First-principles data

Compound; System; Functional; Remark; Free-surface segregation energy from a substitutional site in bulk Mo (negative if bound) (solute at its most stable site on either fracture surface) [eV]
Zr segregated at the Σ5 (310)[001] symmetric tilt grain boundary in bcc Mo; one solute atom per 0.78 nm²; DFT (r2SCAN); not checked against measurements; -1.32